Calculated properties

With PET-OMAD-S (machine-learned potential), we obtain for the point defect Ge_V in A15 V3Au (#223) (1 in 24) a substitution energy E_sub of -0.05 eV.
Calculations on the point defect Ni_Cr in orthorhombic EuCr2As2 (#71) (1 in 16) with DFT-PBEsol yield a substitution energy E_sub of -0.56 eV.
Calculations on the point defect As_Bi in tetragonal Ca4Bi2O (#139) (1 in 10) with hybrid DFT (HSE06) yield a substitution energy E_sub of -0.63 eV.
Calculations on the point defect Zn_Al in triclinic Au5Al2 (#2) (1 in 8) with vdW-DF (remark: doubtful: it includes the strain energy of another functional's geometry) yield a substitution energy E_sub of 0.53 eV.
Calculations on the point defect N_O (next to 1 Bi and 2 Ga) in orthorhombic GaBiO4 (#65) (1 in 16) with MACE-MPA-0 (machine-learned potential) yield a substitution energy E_sub of 4.16 eV.
Calculations on Ni substituting for Fe in Fe2TiO5 (C2/c) (1 in 8) with DFT (r2SCAN) yield a substitution energy E_sub of 2.03 eV.
Calculations on Br substituting for O (2-fold site) in VMoO5 (P4/n) (1 in 20) with DFT (LDA) (remark: doubtful: it includes the strain energy of another functional's geometry) yield a substitution energy E_sub of 2.45 eV.
With DFT-PBEsol, we obtain for the point defect Ta_Ti (site 2 of 2) in monoclinic Ti3SnC (#12) (1 in 18) a substitution energy E_sub of 0.96 eV.
Calculations on the point defect Sr_Ba in orthorhombic BaPtAuAs2 (#67) (1 in 6) with DFT-PBEsol yield a substitution energy E_sub of 0.17 eV.
With hybrid DFT (HSE06), we obtain for the point defect Cd_Ga (site 1 of 5) in trigonal In3Ga5Sb8 (#156) (1 in 15) a substitution energy E_sub of 0.53 eV.
With vdW-DF-cx, we obtain for Se substituting for Cu (site 2 of 2) in BaCu3O4 (Cmmm) (1 in 12) (remark: doubtful: it includes the strain energy of another functional's geometry) a substitution energy E_sub of 1.07 eV.
Calculations on the point defect Cl_I (site 2 of 2) in a sheet of Bi2SSeI2 (1 in 12) with DFT (r2SCAN) yield a substitution energy E_sub of -0.56 eV.
With rev-vdW-DF2, we obtain for the point defect Ga_Zn in cubic HfIr2Zn (#225) (1 in 8) (remark: doubtful: it includes the strain energy of another functional's geometry) a substitution energy E_sub of -0.01 eV.
Calculations on the point defect Ti_Zr (site 1 of 2) in monoclinic Zr3Ta4C7 (#12) (1 in 9) with PET-OMAD-S (machine-learned potential) yield a substitution energy E_sub of 0.29 eV.
Calculations on the point defect Ti_Sc in orthorhombic ScInN2 (#26) (1 in 8) with hybrid DFT (HSE06) (remark: doubtful: it includes the strain energy of another functional's geometry) yield a substitution energy E_sub of 1.22 eV.
Calculations on the point defect Ga_Pb in monoclinic CsKMgPb (#6) (1 in 12) with r2SCAN+SOC (remark: doubtful: it includes the strain energy of another functional's geometry) yield a substitution energy E_sub of 1.35 eV.
With hybrid DFT (HSE06), we obtain for the point defect Hf_W in tetragonal TiWCo3Al3 (#115) (1 in 4) (remark: doubtful: it includes the strain energy of another functional's geometry) a substitution energy E_sub of -0.49 eV.
Calculations on the point defect I_Cl in elpasolite Cs2NaBiCl6 (1 in 18) with DFT (r2SCAN) yield a substitution energy E_sub of 1.05 eV.
Calculations on the point defect Ag_Mg in tetragonal MgPt5P (#123) (1 in 4) with DFT-PBEsol yield a substitution energy E_sub of 2.96 eV.
With MACE-MPA-0 (machine-learned potential), we obtain for the point defect Zr_Ta (site 2 of 3) in trigonal TiTa5Al2C4 (#164) (1 in 20) a substitution energy E_sub of -0.13 eV.
With mBEEF, we obtain for P substituting for O (3-fold site) in orthorhombic CuGeO3 (Pmma) (1 in 24) (remark: not the ground state; doubtful: it includes the strain energy of another functional's geometry) a substitution energy E_sub of 4.56 eV.
With MACE-MPA-0 (machine-learned potential), we obtain for the point defect Mn_Rh in CsCl-type RhIn (1 in 16) a substitution energy E_sub of 1.44 eV.
Calculations on the point defect Cd_Pd (site 2 of 3) in hexagonal PtPd5 (#187) (1 in 45) with r2SCAN+rVV10 (remark: doubtful: it includes the strain energy of another functional's geometry) yield a substitution energy E_sub of -1.33 eV.
Calculations on vanadium incorporated on the cobalt sublattice in C15 TaCo2 (1 in 16) with MACE-MPA-0 (machine-learned potential) yield a substitution energy E_sub of -0.15 eV.
With DFT (LDA), we obtain for the point defect Cd_Al (next to 6 Ca and 3 Mg) in hexagonal CaMgAl (#189) (1 in 9) (remark: doubtful: it includes the strain energy of another functional's geometry) a substitution energy E_sub of -0.15 eV.
With SevenNet-0 (machine-learned potential), we obtain for the point defect Mn_Cu in cubic IrRhCuSi (#216) (1 in 8) a substitution energy E_sub of -0.23 eV.
Calculations on the point defect Sr_La in monoclinic LaTaO4 (#14) (1 in 4) with SevenNet-l3i5 (machine-learned potential) yield a substitution energy E_sub of 3.50 eV.
With DFT (r2SCAN), we obtain for the point defect Ga_C in monoclinic ZnCN2 (#5) (1 in 8) a substitution energy E_sub of 3.70 eV.
Calculations on Mg substituting for Ag (13-fold site) in Ag4CuIn (P4/mmm) (1 in 16) with DFT-PBEsol (remark: doubtful) yield a substitution energy E_sub of -0.54 eV.
Calculations on Re substituting for Sn in diamond cubic Sn (1 in 32) with DFT (r2SCAN) yield a substitution energy E_sub of 3.80 eV.
Calculations on the point defect In_Cd in monoclinic CdHg2SeTe2 (#5) (1 in 4) with DFT (r2SCAN) yield a substitution energy E_sub of 0.57 eV.
With DFT (LDA), we obtain for Cl substituting for F (2-fold site) in Rb2TiF5 (P4/mmm) (1 in 20) (remark: doubtful: it includes the strain energy of another functional's geometry) a substitution energy E_sub of 3.21 eV.